{"compound": "amorphous HfO2 with 6.7 F atoms/nm²", "system": "surface Hf atom (bonded to 3 O and 2 F, and to F of the adsorbate; 3.4 Å below the adsorbate-free surface's top heavy atom) beside reacted NF3 (split into NO (with O from the slab, with no bond to the surface) and 3 × F (on Hf)), θ = 0.84 nm⁻²", "method": "PBEsol ΔSCF on r2SCAN+rVV10 geometries", "remark": "its lab check passed, but had no case like this; one small patch, and a learned potential made the glass; the surface is metastable, as it has a lower form; its calibration, in a metal, may not carry over; other products may be lower; less sure for a transition metal in a compound", "core-level Hf 4f7/2 binding energy (from the vacuum level of the adsorbate-free surface, calibrated to one measured line) [eV]": 22.63}